Formula  Symmetry  Functional  Result
Fr₂Tl₃InCl₆ (francium thallium indium chloride)  Amm2, No. 38  HISS+SOC  theoretical Eg (direct) 3.366 eV
Ti3TaAl4  C2/m  r²SCAN+SOC  mean density of states in a window of roughly ±0.2 eV centred on EF 0.649 states/eV per atom